Simulation summary

Formula  Symmetry  System  Method  Remark  Result
Ca₃Ga₄Si₂ (001) surface  C2/m, #12  16.5 Å film  LDA  -  density of states within about 0.2 eV of the Fermi energy 0.288 states/eV per atom
FeB-type hafnium monosilicide (001) surface  Pnma, #62  7.8 Å film  r2SCAN  -  density of states within about 0.2 eV of the Fermi energy 0.707 states/eV per atom
Ti₂Cu₃Al  Cmmm, #65  -  AM05  -  density of states within about 0.2 eV of the Fermi energy 0.838 states/eV per atom; electron spin polarization in an energy window around EF 6.71 %; largest single-site spin moment (m_max) 0.519 μB
Nb₂Co  -  (101) surface slab, about 10 Å thick, with Ni for the outermost Co  BLYP  -  density of states within about 0.2 eV of the Fermi energy 1.203 states/eV per atom
MoRu₃Al₂ (110) surface  P4/mmm, #123  8.4 Å film  PBEsol  -  density of states within about 0.2 eV of the Fermi energy 0.747 states/eV per atom
Hf₂MnIr (110) surface  P4/mmm, #123  9.0 Å film  PBEsol  doubtful  density of states within about 0.2 eV of the Fermi energy 0.678 states/eV per atom
HfCuSi₂  -  (100) surface slab, about 7 Å thick, with Au for the outermost Cu  SOGGA  -  density of states within about 0.2 eV of the Fermi energy 0.543 states/eV per atom
RbO₂ (rubidium superoxide)  C2/c, #15  (010) face, 4.5 Å film  r2SCAN+D3(BJ)  -  density of states within about 0.2 eV of the Fermi energy 1.581 states/eV per atom
CuAl₃ (112̄0) surface  R3̄m, #166  4.2 Å film  HSE06  -  density of states within about 0.2 eV of the Fermi energy 0.325 states/eV per atom
BaAgF₆ (010) surface  C2/m, #12  11.5 Å film  HSE06  -  density of states within about 0.2 eV of the Fermi energy 0.273 states/eV per atom
NbCuTe₂ (001) surface  P2₁/m, #11  6.9 Å film  MS-B86bl  -  density of states within about 0.2 eV of the Fermi energy 0.254 states/eV per atom
VPd₂Ag  P4/mmm, #123  -  r2SCAN  -  density of states within about 0.2 eV of the Fermi energy 0.904 states/eV per atom; average electron speed at the Fermi level 3.417 10⁵ m/s
Sc₂ZrIn (100) surface  I4/mmm, #139  10.9 Å film  vdW-DF-cx  -  density of states within about 0.2 eV of the Fermi energy 1.650 states/eV per atom
PdCu₂Sn₂ (112̄0) surface  P6̄m2, #187  6.6 Å film  r2SCAN  -  density of states within about 0.2 eV of the Fermi energy 0.441 states/eV per atom
CoNi₂Al₄ (0001) surface  R3̄m, #166  19.4 Å film  PBEsol  -  density of states within about 0.2 eV of the Fermi energy 0.225 states/eV per atom
Sc₃RuGa₂Al₃  P6̄2m, #189  -  HSE06  -  density of states within about 0.2 eV of the Fermi energy 0.397 states/eV per atom
CoAl (cobalt aluminide)  P3m1, #156  (112̄0) face, 8.0 Å film  PBEsol  -  density of states within about 0.2 eV of the Fermi energy 0.868 states/eV per atom; electron spin polarization in an energy window around EF -49.18 %; largest single-site spin moment (m_max) 1.501 μB
TiPd₂In (101̄0) surface  P6₃/mmc, #194  7.6 Å film  r2SCAN  -  density of states within about 0.2 eV of the Fermi energy 0.608 states/eV per atom
Y₃PdCu₂ (110) surface  P4/mmm, #123  4.9 Å film  HISS  -  density of states within about 0.2 eV of the Fermi energy 0.714 states/eV per atom
Nb₅In₂ (100) surface  C2/m, #12  5.0 Å film  HSE06  doubtful  density of states within about 0.2 eV of the Fermi energy 0.894 states/eV per atom
Sc₃Sb₂Te  -  (010) surface slab, about 12 Å thick ({110} on the underlying cubic axes)  PBEsol  -  density of states within about 0.2 eV of the Fermi energy 0.666 states/eV per atom
BaInP  P4/nmm, #129  -  GAM  -  density of states within about 0.2 eV of the Fermi energy 0.226 states/eV per atom
BaSrZn2SiSn  P3m1  -  r2SCAN+SOC  -  density of states within about 0.2 eV of the Fermi energy 0.232 states/eV per atom
Sc₃RhCo₂  P4/mmm, #123  -  HSE06  doubtful  density of states within about 0.2 eV of the Fermi energy 0.276 states/eV per atom